Computed values

Crystal  Symmetry  System  Method  Remark  Result
Al2Fe4TiHf  No. 129  2 + 2 superlattice  PBEsol  -  D(E) averaged from about 0.4 eV below to about 0.4 eV above EF 0.979 states/eV per atom; spin polarization ratio near the Fermi energy -48.05 %; maximum local spin moment 0.631 Bohr magnetons
Cu3Au  No. 139  -  LAK  -  D(E) averaged from about 0.4 eV below to about 0.4 eV above EF 0.272 states/eV per atom
CVMo  No. 156  3 + 3 superlattice  v2-sregTM  -  D(E) averaged from about 0.4 eV below to about 0.4 eV above EF 0.541 states/eV per atom
Mn  No. 229  -  r²SCAN  -  D(E) averaged from about 0.4 eV below to about 0.4 eV above EF 1.851 states/eV per atom
Au2Cr3V3  No. 155  1 + 1 superlattice  PBEsol  doubtful  D(E) averaged from about 0.4 eV below to about 0.4 eV above EF 1.327 states/eV per atom; maximum local spin moment 0.675 Bohr magnetons
NbTaN2  No. 25  2 + 2 superlattice  r²SCAN  -  D(E) averaged from about 0.4 eV below to about 0.4 eV above EF 0.122 states/eV per atom
Zr2SrBaAs4  No. 187  1 + 1 superlattice  rSCAN  -  D(E) averaged from about 0.4 eV below to about 0.4 eV above EF 0.173 states/eV per atom
Ag4Pd  No. 71  -  r²SCAN+rVV10  -  D(E) averaged from about 0.4 eV below to about 0.4 eV above EF 0.291 states/eV per atom
In4RhCo  No. 47  1 + 1 superlattice  vdW-DF3-opt2  -  D(E) averaged from about 0.4 eV below to about 0.4 eV above EF 0.602 states/eV per atom
V2TaTiGe2  No. 99  -  MS2  -  D(E) averaged from about 0.4 eV below to about 0.4 eV above EF 0.476 states/eV per atom
Nb2Ta2C3  No. 166  2 + 2 superlattice  LDA  -  D(E) averaged from about 0.4 eV below to about 0.4 eV above EF 0.328 states/eV per atom
Ga2Pt2Y  No. 129  -  WC  -  D(E) averaged from about 0.4 eV below to about 0.4 eV above EF 0.504 states/eV per atom
NbSe2  No. 166  -  HSE06+D3(BJ)  -  D(E) averaged from about 0.4 eV below to about 0.4 eV above EF 0.421 states/eV per atom
SnNiLaN  No. 129  -  r²SCAN-L  -  D(E) averaged from about 0.4 eV below to about 0.4 eV above EF 0.416 states/eV per atom
Zr2Fe7  C2/m  -  r²SCAN  -  D(E) averaged from about 0.4 eV below to about 0.4 eV above EF 0.610 states/eV per atom; spin polarization ratio near the Fermi energy -22.87 %; maximum local spin moment 2.553 Bohr magnetons
AuCdTi2  No. 11  2 + 2 superlattice  rMS-RPBEl  doubtful: the average over energy may be far from the value at the Fermi level itself, and can even change the other way  D(E) averaged from about 0.4 eV below to about 0.4 eV above EF 0.741 states/eV per atom
LaCaTeSe  No. 123  3 + 3 superlattice  MVS  -  D(E) averaged from about 0.4 eV below to about 0.4 eV above EF 0.384 states/eV per atom
Y6Ru4ZnCd  P4/mmm  1 + 1 superlattice  r²SCAN  doubtful: differences from other cells or methods may come from unequal k-meshes, smearings or other settings  D(E) averaged from about 0.4 eV below to about 0.4 eV above EF 0.600 states/eV per atom
Cu4ScGd  No. 53  2 + 2 superlattice  HSE06  -  D(E) averaged from about 0.4 eV below to about 0.4 eV above EF 0.551 states/eV per atom; spin polarization ratio near the Fermi energy 4.00 %; maximum local spin moment 7.190 Bohr magnetons
ScBaN3  No. 221  -  PBEsol  -  D(E) averaged from about 0.4 eV below to about 0.4 eV above EF 1.049 states/eV per atom; ω_max(Γ) of the simulation cell 566.7 cm^-1
InSn  P4/mmm  1 + 1 superlattice  HSE06  -  D(E) averaged from about 0.4 eV below to about 0.4 eV above EF 0.425 states/eV per atom
Au2Ni2ZrHfSi4  No. 115  2 + 2 superlattice  r²SCAN-L  -  D(E) averaged from about 0.4 eV below to about 0.4 eV above EF 0.369 states/eV per atom
Sn4Ir4MgLi  No. 11  2 + 2 superlattice  r²SCAN  -  D(E) averaged from about 0.4 eV below to about 0.4 eV above EF 0.381 states/eV per atom
CoCrTi2  No. 123  -  LDA  -  D(E) averaged from about 0.4 eV below to about 0.4 eV above EF 0.976 states/eV per atom